First-principles data

- NiCu2Zn (space group C2/m): r2SCAN formation enthalpy -0.08 eV atom⁻¹
- V3Rh4Ga (space group P21): r2SCAN minimum V–V interatomic distance 2.55 Å, nearest-neighbour V–Rh distance 2.57 Å, nearest-neighbour Rh–Ga distance 2.58 Å, nearest-neighbour V–Ga distance 2.60 Å
- Ca2BiNbO6 (space group Cmc2_1): r2SCAN B_0 61 GPa
- LaMgCuGe2 (space group I-4m2): r2SCAN principal component of the electric field gradient at the lanthanum site 5.49 ×10²¹ V/m², asymmetry parameter η of the La EFG tensor 0.00, magnitude of the La quadrupole coupling constant 27.3 MHz, highest nuclear quadrupole resonance frequency of lanthanum 5.86 MHz, principal component of the electric field gradient at the magnesium site -0.74 ×10²¹ V/m², asymmetry parameter η of the Mg EFG tensor 0.00
- ZrCoNiIn (space group F-43m): r²SCAN + spin-orbit coupling Zr orbital moment for magnetization along the a axis -0.004 Bohr magnetons, Co orbital moment for magnetization along the a axis 0.055 Bohr magnetons, Ni orbital moment for magnetization along the a axis 0.032 Bohr magnetons
- NbV4Mo3 (space group Pmmm): r2SCAN ħω_p 6.58 eV, root mean square (RMS) electron velocity on the Fermi surface 4.80 ×10⁵ m/s, ρ_0λ product 6.24 ×10⁻¹⁶ Ω m², minimum plasma energy ħω_p 5.90 eV, largest intraband plasma frequency 7.42 eV, ρλ product along the best axis 4.88 ×10⁻¹⁶ Ω m²
- Fe4RhPd (space group F-43m): r2SCAN ħω_p 4.75 eV, root mean square (RMS) electron velocity on the Fermi surface 4.72 ×10⁵ m/s, ρ_0λ product 12.8 ×10⁻¹⁶ Ω m², degree of transport spin polarisation 58 %
- BaGaAl (space group P4/nmm): r2SCAN magnitude of the Ga quadrupole coupling constant 0.933 MHz, highest nuclear quadrupole resonance frequency of gallium 0.467 MHz, principal component of the electric field gradient at the aluminum site -1.65 ×10²¹ V/m², asymmetry parameter η of the Al EFG tensor 0.00, magnitude of the Al quadrupole coupling constant 5.85 MHz, highest nuclear quadrupole resonance frequency of aluminum 1.76 MHz
- Y2MgAu4Si3 (space group P-4m2): r2SCAN B_0 114 GPa
- TiNb4Mo5 (space group P4/mmm): r2SCAN rigidity modulus 56.8 GPa, elastic modulus 157 GPa, Poisson's ratio 0.38, calculated density 9.07 g/cc, bulk modulus B 214 GPa, universal elastic anisotropy index 1.3
- LaZrTe3 (space group C2/m): r²SCAN+rVV10 principal component of the electric field gradient at the lanthanum site 2.09 ×10²¹ V/m², asymmetry parameter η of the La EFG tensor 0.04, magnitude of the La quadrupole coupling constant 10.4 MHz, highest nuclear quadrupole resonance frequency of lanthanum 2.23 MHz, principal component of the electric field gradient at the zirconium site -4.93 ×10²¹ V/m², asymmetry parameter η of the Zr EFG tensor 0.33
- Mg3Rh3CuZn2 (space group P-62m): r2SCAN Fermi-level density of states 0.31 per eV per atom
- CaScSe2 (space group P4/nmm): r2SCAN nearest-neighbour Sc–Se distance 2.69 Å, nearest-neighbour Ca–Se distance 2.84 Å
- C2H4N8O2Rb2 (space group P2_1/c): r²SCAN+rVV10 electron effective mass along the a axis 2.7 mₑ, effective mass of electrons along the crystallographic b axis 14 mₑ, conduction-band effective mass normal to the (001) plane 26 mₑ
- C6H4KN3O3S (space group P2_12_12_1): r²SCAN+rVV10 energy above the hull (EAH) 306 meV per atom, atomisation energy per atom 4.95 eV atom⁻¹, calculated density 1.96 g/cc
- SrPtSb (space group P-6m2): r²SCAN+rVV10 (remark: metallic, and in good metals electrons carry most of the heat) r²SCAN Wiedemann-Franz electronic thermal conductivity κ_el at room temperature 29 W/(m·K), Pugh's ratio B/G 2.43, speed of sound (longitudinal) 3.60 km s⁻¹, transverse wave speed c_T 1.85 km s⁻¹, Debye sound velocity v_D 2.08 km s⁻¹, Debye temperature 207 K, κ_min 0.46 W/(m·K)